C₂H₄N₄ [P2₁/c, monoclinic] (under 1 GPa) was studied in optB88-vdW, where its hole eff. mass (directional harmonic avg.) equals 5.644 mₑ.
C₆H₁₀S₂ [P2₁/c, monoclinic] (-1.5% equibiaxial strain in (001)) was studied in r2SCAN+rVV10, where its hole eff. mass (directional harmonic avg.) equals 1.290 mₑ.
Within PBEsol+D3, AlCuTe₂ [I4̄2d, tetragonal] (uniaxial strain ε = -2.25% along [001]) is found to have a hole eff. mass (directional harmonic avg.) of 0.250 mₑ.
AlBaCuS₃ [Cmcm, orthorhombic] was studied in PBEsol (remark: doubtful), where its hole eff. mass (directional harmonic avg.) equals 0.826 mₑ.